Calculated properties

formula; system; theory; remark; shift of the vacuum level from the unmodified surface (against the potential deep in the slab) [eV]
clean p(2×2)-reconstructed Si(100) surface with asymmetric (buckled) dimers after uptake of 3.4 Br atoms/nm²; 1.18 nm² surface cell; r2SCAN+rVV10; this method missed its lab check on level shifts; 0.31
NH2/NH-terminated a-Si3N4 with 6.9 HF/nm² adsorbed (rearranged structure); 1.16 nm² surface cell; RPBE//r2SCAN+rVV10; "a rebuilt layer, which a real surface needn't reach; one patch of a glass that a learned potential made"; 0.50
S-substituted monoclinic ZrO2(-111) (10.5 O/nm² replaced, initially bare surface); 1.33 nm² surface cell; r2SCAN+rVV10; a rebuilt layer, which a real surface needn't reach; 1.26
germanium (100) surface, initially bare with p(2×2) buckled dimers, after adsorption of 0.8 × 10¹⁴ HBr molecules/cm²; 1.28 nm² surface cell; HSE06//r2SCAN+rVV10; r2SCAN+rVV10 missed its lab check on level shifts; 0.27
F-exchanged α-cristobalite SiO2(101) (initially 4.9 single silanols per nm², 4.9 OH per nm² replaced by F); 1.63 nm² surface cell; RPBE//r2SCAN+rVV10; -; 1.04
monolayer MoS2 with 0.7 S per nm² replaced by O; 1.40 nm² surface cell; RPBE//r2SCAN+rVV10; -; 0.07
Cl-substituted AlN(0001) (9.0 NH2 replaced per nm², top Al initially 75% NH2-capped and 25% NH3-capped); 1.00 nm² surface cell; RPBE//r2SCAN+rVV10; the polar slab has an unscreened field; 2.09
initially bare Si0.5Ge0.5(100), with buckled dimers (p(2×2)), after adsorbing 16.3 F per nm²; 1.23 nm² surface cell; HSE06//r2SCAN+rVV10; "a rebuilt layer, which a real surface needn't reach; one random arrangement of the alloy; r2SCAN+rVV10 missed its lab check on level shifts"; 1.33
restructured amorphous Al2O3 bearing OH groups, of which 1.8 per nm² have been replaced with bromine; 1.11 nm² surface cell; HSE06//r2SCAN+rVV10; "a rebuilt layer, which a real surface needn't reach; one patch of a glass that a learned potential made"; 1.46
rearranged form of bare β-Ga2O3(010), after replacing 7.3 O per nm² by S; 1.37 nm² surface cell; r2SCAN+rVV10; a rebuilt layer, which a real surface needn't reach; -0.64
HF-adsorbed fluorinated rutile TiO2(110) (rearranged, terminal + bridging F, 0.9 HF/nm²); 1.15 nm² surface cell; RPBE//r2SCAN+rVV10; sensitive to the slab's thickness; -0.05
initially bare m-HfO2(-111) after substitution of 6.9 O/nm² by 2 Cl per O removed; 1.31 nm² surface cell; RPBE//r2SCAN+rVV10; a rebuilt layer, which a real surface needn't reach; 2.04
initially bare bixbyite In2O3(111), after adsorbing 20.3 H per nm²; 1.78 nm² cell; HSE06//r2SCAN+rVV10; "a rebuilt layer, which a real surface needn't reach; electrons probably enter the slab's conduction band, so it's sensitive to the cell and method"; -0.99
(111) surface of cubic bixbyite Y2O3, initially clean, after substitution of 2 Cl for each of 1.5 O atoms per nm²; 1.94 nm² surface cell; HSE06//r2SCAN+rVV10; -; 0.96
fluorinated (111) surface of MgO bearing 13.1 bridging F per nm², following replacement of 3.3 O per nm² by 2 F apiece; 0.92 nm² surface cell; r2SCAN+rVV10; a rebuilt layer, which a real surface needn't reach; -0.17
NiO(100), initially unterminated, after 2.9 O/nm² were exchanged for 2 Cl each; 1.38 nm² surface cell; r2SCAN+rVV10; a rebuilt layer, which a real surface needn't reach; 1.59